Calculated properties

According to DFT-r2SCAN, Ti2IrAl3 (space group P6_3/mmc) has an avg. Bader charge (Ti) of 1.20 e and an avg. Bader charge (Ir) of -4.63 e.